First-principles data

DFT-r2SCAN predicts that Pd5Au6 in Cmmm has a Pd 4d contribution to N(EF) in states per eV per Pd atom of 0.67 and an Au 5d contribution to N(EF) in states per eV per Au atom of 0.27.
DFT-r2SCAN gives Hf4TiIn in C2/m a Hf 5d contribution to N(EF) in states per eV per Hf atom of 0.81, a Ti 3d contribution to N(EF) in states per eV per Ti atom of 1.15, an In 5s contribution to N(EF) in states per eV per In atom of 0.030 and an In 5p contribution to N(EF) in states per eV per In atom of 0.22.